r2SCAN+rVV10 predicts that SnS2 (Ibam) has a magnetic moment of 0.00 μB/atom. DFT (r2SCAN) predicts that Li13Sn5 (P-3m1) has a density of 3.51 g/cm³, an energy above competing phases of -1 meV/atom, a cohesive energy of 2.48 eV/atom and a states at Fermi level of 0.17 per eV per atom. When it is measured, the density is 3.46 g/cm³. r2SCAN+rVV10 gives Tb2CdO2Cl4 (P-3m1) a volume of 21.1 Å³/atom. DFT (r2SCAN) predicts that K2TaNbN4 (I-4) has a magnetic moment of 0.00 μB/atom. DFT (r2SCAN) gives Na2PtSe2 (Cmc21) a magnetic moment of 0.00 μB/atom. DFT (r2SCAN) gives Ba3AcGaSi7 (P-6m2) a width of the hyperbolic range of photon energy of 0.00 eV, a chroma C* of 14, a lightness L* of 66, a redness a* of 13, a yellowness b* of -5 and a least plasma energy over polarisations of 2.29 eV. DFT (r2SCAN) gives CoSCl6 (R-3) a depth of absorption at 30.4 nm by TDDFT of 123.2 nm, a depth of absorption at 58.4 nm by TDDFT of 8.1 nm, a reflectance at 30.4 nm by TDDFT of 0.47 %, a reflectance at 58.4 nm by TDDFT of 13.8 % and a depth of absorption at 30.4 nm over that at 58.4 nm of 15.3. DFT (PBEsol) predicts that SrRu2As2 (I4/mmm) has a logarithmic mean energy of the phonons that couple of 11.5 meV, a London penetration depth without defects of 68 nm, a coherence length without defects of 1827 nm and a product of λ and the phonons' mean square energy of 111 meV². DFT (r2SCAN) predicts that BiTaSe2 (P-6m2) has a formation energy of -0.65 eV/atom. r2SCAN+rVV10 predicts that YNiRh2Si2 (Imma) has a magnetic moment of 0.00 μB/atom. DFT (r2SCAN) gives Sc2TcAg (P4/mmm) a volume of 18.4 Å³/atom. linear response in PBEsol gives SrAg2Tl (Pmma) an electron-phonon coupling λ of 0.36. r2SCAN, of the electrons alone gives Nowotny–Juza LiCdP a refractive index of 3.037 and a birefringence of 0.000. hybrid DFT (HSE06) gives Cs3AlGe2O7 (C2/c) a theoretical least direct gap of 5.42 eV. DFT (PBEsol) gives Sr2RhH2 (I4/mmm) a volume of 19.9 Å³/atom. vdW-DF3-opt2 gives RbIrGe (P4/nmm) a theoretical band gap of 0.00 eV. r2SCAN+rVV10 predicts that Li2SrO2 (P-3m1) has a volume of 11.8 Å³/atom. DFT (r2SCAN) predicts that LiCaPb (P-6m2) has a phonon-limited resistivity at 300 K along the best direction in r2SCAN of 51.88 μΩ cm, a ratio of the highest to the lowest resistivity by direction in r2SCAN of 1.05, a phonon-limited resistivity at 77 K by Ziman's formula in r2SCAN of 10.30 μΩ cm, a rise of the phonon-limited resistivity with temperature at 300 K in r2SCAN of 0.356 % per K, a Drude lifetime of the electrons at 300 K of 13.3 fs and a plasma energy in r2SCAN of 2.61 eV. DFT (r2SCAN) gives Hg2AuTaF6 (P-31m) a least plasma energy over polarisations of 0.08 eV, a share of sunlight that a flat surface absorbs of 39 %, a plasmonic quality −ε1/ε2 at 633 nm of 7.05, a reflectance at 633 nm of 66 % and a transmittance of daylight through a film 10 nm thick of 92 %. r2SCAN+rVV10 predicts that Cs2KAu3Sb2 (R-3m) has a density of 6.77 g/cm³, an energy above competing phases of 61 meV/atom and a cohesive energy of 2.93 eV/atom. r2SCAN, harmonic gives ScNiSi3 (Cmmm) (element: Ni) a root-mean-square displacement of Ni along one axis at 298 K by r2SCAN of 0.065 Å. DFT (r2SCAN) gives NaLi3SiO4 (P42) a static dielectric constant of 9.2. DFT (r2SCAN) predicts that titanium oxyfluoride (TiOF2) (P3121) has a formation energy of -3.56 eV/atom. DFT (r2SCAN) gives KNa3(SO4)2 (P-3) a density of 2.75 g/cm³, an energy above competing phases of 4 meV/atom and a cohesive energy of 4.32 eV/atom.